Simulation summary

Task: estimate the GGA-PBEsol result for La2YB10O19 (space group C2) (remark: signs depend on the cell's orientation).
Answer: piezoelectric strain coefficient (d34) 4.2 pC/N and piezoelectric strain coefficient (d36) -0.2 pC/N

Task: estimate the r²SCAN result for GaAl3N4 (space group Cm) (remark: signs depend on the cell's orientation).
Answer: piezoelectric strain coefficient (d11) 1.9 pC/N, piezoelectric strain coefficient (d12) -1.5 pC/N, piezoelectric strain coefficient (d13) 0.1 pC/N, piezoelectric strain coefficient (d15) 5.0 pC/N, piezoelectric strain coefficient (d24) -1.5 pC/N and piezoelectric strain coefficient (d26) -2.4 pC/N

Q: What does r²SCAN give for BaSiB2Se6 (space group P1) (remark: signs depend on the cell's orientation)?
A: The piezoelectric strain coefficient (d11) is 2.4 pC/N, the piezoelectric strain coefficient (d12) is -2.1 pC/N, the piezoelectric strain coefficient (d13) is 0.3 pC/N, the piezoelectric strain coefficient (d14) is -0.3 pC/N, the piezoelectric strain coefficient (d15) is -0.6 pC/N and the piezoelectric strain coefficient (d16) is 16.3 pC/N.

Task: estimate the r2SCAN+rVV10 and r2SCAN result for ZnInGaTe2Se2 (space group C2) (remark: signs depend on the cell's orientation).
Answer: piezoelectric strain coefficient (d14) -1.2 pC/N, piezoelectric strain coefficient (d16) -5.5 pC/N, piezoelectric strain coefficient (d21) -2.2 pC/N, piezoelectric strain coefficient (d22) -1.1 pC/N, piezoelectric strain coefficient (d23) 3.5 pC/N and piezoelectric strain coefficient (d25) -3.2 pC/N

Q: What does r²SCAN give for aluminate sodalite Ca4Al6O12Te (remark: signs depend on the cell's orientation)?
A: The piezoelectric strain coefficient (d14) is 13.8 pC/N.

Task: estimate the r2SCAN and HSE06 result for AgMg2WO6 (space group P1) (remark: signs depend on the cell's orientation).
Answer: piezoelectric strain coefficient (d31) 4.2 pC/N, piezoelectric strain coefficient (d32) -6.7 pC/N, piezoelectric strain coefficient (d33) 3.3 pC/N, piezoelectric strain coefficient (d34) 33.0 pC/N, piezoelectric strain coefficient (d35) -2.4 pC/N and piezoelectric strain coefficient (d36) -8.3 pC/N

Task: estimate the r2SCAN+U and HSE06 result for SrV4O10 (space group Cm) (remark: signs depend on the cell's orientation).
Answer: piezoelectric strain coefficient (d11) 15.9 pC/N, piezoelectric strain coefficient (d12) -6.1 pC/N, piezoelectric strain coefficient (d13) -6.1 pC/N, piezoelectric strain coefficient (d15) 10.2 pC/N, piezoelectric strain coefficient (d24) 1.1 pC/N and piezoelectric strain coefficient (d26) -0.3 pC/N

Task: estimate the r2SCAN+rVV10 and r2SCAN result for α-PtO2 (space group P6_3mc) (remark: signs depend on the cell's orientation).
Answer: piezoelectric strain coefficient (d15) 5.1 pC/N, piezoelectric strain coefficient (d31) 0.1 pC/N and piezoelectric strain coefficient (d33) -0.8 pC/N

Task: estimate the r²SCAN result for BaAgP3O9 (space group P2_12_12_1) (remark: signs depend on the cell's orientation).
Answer: piezoelectric strain coefficient (d14) -3.0 pC/N, piezoelectric strain coefficient (d25) 1.2 pC/N and piezoelectric strain coefficient (d36) 4.2 pC/N

Q: What does r2SCAN+U and HSE06 give for SrLaMnNbO6 (space group Pc) (remark: signs depend on the cell's orientation)?
A: The piezoelectric strain coefficient (d11) is -1.5 pC/N, the piezoelectric strain coefficient (d12) is 0.3 pC/N, the piezoelectric strain coefficient (d13) is 0.3 pC/N, the piezoelectric strain coefficient (d15) is 2.9 pC/N, the piezoelectric strain coefficient (d24) is -4.9 pC/N and the piezoelectric strain coefficient (d26) is -3.5 pC/N.

Q: What does r2SCAN+rVV10 and r2SCAN give for AlSe (space group P6_3mc) (remark: signs depend on the cell's orientation)?
A: The piezoelectric strain coefficient (d15) is -0.8 pC/N, the piezoelectric strain coefficient (d31) is 0.0 pC/N and the piezoelectric strain coefficient (d33) is 0.0 pC/N.

Q: What does r²SCAN give for Cd2Si2As3P (space group C2) (remark: signs depend on the cell's orientation)?
A: The piezoelectric strain coefficient (d14) is 2.6 pC/N, the piezoelectric strain coefficient (d16) is 0.2 pC/N, the piezoelectric strain coefficient (d21) is 1.5 pC/N, the piezoelectric strain coefficient (d22) is -0.3 pC/N, the piezoelectric strain coefficient (d23) is -1.5 pC/N and the piezoelectric strain coefficient (d25) is -0.9 pC/N.

Q: What does r²SCAN give for CaLaMgTaO6 (space group Pc) (remark: signs depend on the cell's orientation)?
A: The piezoelectric strain coefficient (d31) is -0.1 pC/N, the piezoelectric strain coefficient (d32) is 0.6 pC/N, the piezoelectric strain coefficient (d33) is -1.0 pC/N and the piezoelectric strain coefficient (d35) is 1.7 pC/N.

Q: What does r2SCAN+U and HSE06 give for ZrV3O9 (space group Cc) (remark: signs depend on the cell's orientation)?
A: The piezoelectric strain coefficient (d11) is -3.1 pC/N, the piezoelectric strain coefficient (d12) is -1.6 pC/N, the piezoelectric strain coefficient (d13) is 0.3 pC/N, the piezoelectric strain coefficient (d15) is -3.1 pC/N, the piezoelectric strain coefficient (d24) is -0.1 pC/N and the piezoelectric strain coefficient (d26) is 2.3 pC/N.

Task: estimate the r²SCAN result for BaCu2SiSeS3 (space group P1) (remark: signs depend on the cell's orientation).
Answer: piezoelectric strain coefficient (d11) 3.4 pC/N, piezoelectric strain coefficient (d12) -0.5 pC/N, piezoelectric strain coefficient (d13) -0.6 pC/N, piezoelectric strain coefficient (d14) 1.5 pC/N, piezoelectric strain coefficient (d15) 22.1 pC/N and piezoelectric strain coefficient (d16) -6.3 pC/N

Task: estimate the r2SCAN and HSE06 result for GdY15O24 (space group C2) (remark: signs depend on the cell's orientation).
Answer: piezoelectric strain coefficient (d34) 0.1 pC/N and piezoelectric strain coefficient (d36) 0.0 pC/N

Task: estimate the r²SCAN result for wurtzite BeS (remark: signs depend on the cell's orientation).
Answer: piezoelectric strain coefficient (d15) 1.5 pC/N, piezoelectric strain coefficient (d31) 0.6 pC/N and piezoelectric strain coefficient (d33) -1.6 pC/N

Q: What does r2SCAN+rVV10 and HSE06 give for MnInAlSe4 (space group I-4) (remark: signs depend on the cell's orientation)?
A: The piezoelectric strain coefficient (d14) is 6.0 pC/N, the piezoelectric strain coefficient (d15) is 1.1 pC/N, the piezoelectric strain coefficient (d31) is 1.0 pC/N and the piezoelectric strain coefficient (d36) is 9.1 pC/N.

Q: What does r²SCAN give for BaSrMgWO6 (space group F-43m) (remark: signs depend on the cell's orientation)?
A: The piezoelectric strain coefficient (d14) is -4.5 pC/N.

Q: What does r²SCAN give for Li2SiO3 (space group Cmc21) (remark: signs depend on the cell's orientation)?
A: The piezoelectric strain coefficient (d15) is -1.8 pC/N, the piezoelectric strain coefficient (d24) is -2.1 pC/N, the piezoelectric strain coefficient (d31) is -3.4 pC/N, the piezoelectric strain coefficient (d32) is -4.3 pC/N and the piezoelectric strain coefficient (d33) is 10.1 pC/N.

Task: estimate the r²SCAN result for RhGeS (space group P2_1) (remark: signs depend on the cell's orientation).
Answer: piezoelectric strain coefficient (d34) -1.1 pC/N and piezoelectric strain coefficient (d36) 0.2 pC/N

Task: estimate the r2SCAN+rVV10 and r2SCAN result for Ga2Te5 (space group Cmc2_1) (remark: signs depend on the cell's orientation).
Answer: piezoelectric strain coefficient (d15) 171 pC/N, piezoelectric strain coefficient (d24) 6.1 pC/N, piezoelectric strain coefficient (d31) -0.2 pC/N, piezoelectric strain coefficient (d32) -0.6 pC/N and piezoelectric strain coefficient (d33) 5.1 pC/N

Q: What does r2SCAN+U+rVV10 and HSE06 give for C2H14Mn2N2O10P2 (space group P1) (remark: signs depend on the cell's orientation)?
A: The piezoelectric strain coefficient (d31) is -1.6 pC/N, the piezoelectric strain coefficient (d32) is 0.8 pC/N, the piezoelectric strain coefficient (d33) is 1.2 pC/N, the piezoelectric strain coefficient (d34) is -0.1 pC/N, the piezoelectric strain coefficient (d35) is -5.9 pC/N and the piezoelectric strain coefficient (d36) is -0.5 pC/N.

Task: estimate the r²SCAN result for wurtzite AlP (remark: signs depend on the cell's orientation).
Answer: piezoelectric strain coefficient (d15) -1.4 pC/N, piezoelectric strain coefficient (d31) -0.4 pC/N and piezoelectric strain coefficient (d33) 0.7 pC/N